According to rev-vdW-DF2, the elementary step cyclo-CH(O)CHCHCHCH* → (Cp)* + O* over Pt(111) has a O-C distance in the transition state (breaking bond) of 1.92 Å, a magnitude of the transition state's imaginary frequency (rigid slab) of 429 cm-1, a net Bader charge on the adsorbate in the transition state of -0.43 e and a zero-point correction to the forward barrier of -0.06 eV.